First-principles data

With HSE06 ΔSCF on r2SCAN+rVV10 geometries, we obtain for a Br atom (bonded to Ti; accepting an H bond from O; one of 2 alike) of intact adsorbed TiBr4 on amorphous Al2O3 with 7.2 OH per nm² (coverage 0.90 per nm²) (remark: its lab check passed, but had no case like this; one small patch, and a learned potential made the glass; the surface is metastable, as it has a lower form; partly dissociated, with a bond stretched by over 18%; a bond of the surface opens) a core-level Br 3d5/2 binding energy (from the vacuum level of the adsorbate-free surface, calibrated to one measured line) of 73.62 eV.
With r2SCAN ΔSCF on r2SCAN+rVV10 geometries, we obtain for a Br atom (bonded to 3 Cu of the surface) of adsorbed atomic Br on uncovered (111) face of copper (1.14 nm⁻² coverage) a core-level Br 3d5/2 binding energy (from the Fermi level, calibrated to one measured line) of 68.74 eV.